DFT results

formula & space group & functional & remark & energy of mixing from Ag3Pb3AuSb and Ag3Pb3AuBi in the Pmm2 structure [meV/atom] \\
\hline
Ag6Pb6Au2BiSb & Amm2 & revPBE & doubtful: it includes the strain energy of another functional's geometry & 1.629 \\